At the GGA-PBEsol level, the band of the Sn-H stretch of SnH3 bonded to Si (the lower in wavenumber of 2 such; one mode per cell) at the reacting site after the step SnH4(g) → SnH3* + H* (at the two atoms of one dimer (bare Si and bare Si)) on clean Si(001)-2×1 (2.4 nm² cell) (remark: the product may have lower forms) shows a harmonic wavenumber of 1818 cm^-1. According to GGA-PBEsol, the band of the Si-O stretch of O bonded to Hf and Si (the lower in wavenumber of 2 such; one mode per cell) at the reacting site after the step O-H* + O-Hf(C5H5)(NMe2)2* → (O)2Hf(C5H5)(NMe2)* + HNMe2 (earlier: HfCp(NMe2)3 binds at O-H and loses NMe2 as HNMe2) on amorphous SiO2 with 4.1 OH per nm² (1.5 nm² cell) (remark: such values missed their lab check in r2SCAN+rVV10; one small patch, and a learned potential made the glass; the product may have lower forms) has a harmonic wavenumber of 899 cm^-1. At the r²SCAN level, a complex of an O vacancy defect and H in an interstitial position in monoclinic HfO₂ [P2₁/c, #14] (charge -1, at a 4-fold site of O, C1 symmetry, local vibrational mode: the 3rd highest of 3) (remark: may lie within the host's longitudinal optical band) shows a harmonic wavenumber of 837 cm^-1 and a harmonic LVM frequency with one ¹⁶O located 2.22 Å from the defect H replaced by ¹⁸O of 830 cm^-1. At the RPBE at r2SCAN's lattice level, H in an interstitial position in beta-Ga₂O₃ (charge +1, Cs symmetry, local vibrational mode: the 3rd highest of 3, a bend or wag of H across its bond to O) shows a harmonic wavenumber of 1347 cm^-1. According to RPBE at r2SCAN's lattice, a complex of N substituting for O and an Al vacancy defect in corundum (Al₂O₃) (charge +4, C1 symmetry, local vibrational mode: the highest of 3, mainly a stretch of O-N) (remark: its lab check passed, but had no case like this) has a harmonic wavenumber of 1524 cm^-1. According to r2SCAN+rVV10, the band of the rock of SiH3 bonded to C (mixed with the motion of the slab's own bonds; the higher in wavenumber of 2 such; one mode per cell) at the reacting site after the step SiH4(g) → SiH3* + H* (at two bonded surface atoms (bare Si and bare C)) on otherwise H-terminated 4H-SiC(11-20) (supercell cross-section 1.1 nm²) (remark: the product may have lower forms) has a harmonic wavenumber of 656 cm^-1 and a harmonic frequency with H replaced by D of 500 cm^-1. At the GGA-PBEsol level, the band of the wag of NH2 bonded to Ga (mixed with the rock of NH2 bonded to Ga; the highest in wavenumber of 3 such; 6 modes per cell) on GaN(0001) with a full mixed monolayer on the first-layer Ga atoms (75% NH₂, 25% NH₃) (supercell cross-section 1.0 nm²) (remark: the slab has an unscreened polarization field) shows an intensity-weighted mean harmonic frequency of 758 cm^-1. At the rev-vdW-DF2 level, the band of the wag of NH2 bonded to two Si (mixed with the twist of NH2 bonded to two Si; one mode per cell) at the reacting site after the step N-H* + MoCl5 → N-MoCl4* + HCl on β-Si3N4(0001) with 6.0 NH2 and 6.0 NH per nm² (1.5 nm² cell) (remark: such values missed their lab check in r2SCAN+rVV10; the product may have lower forms) shows a harmonic wavenumber of 1231 cm^-1.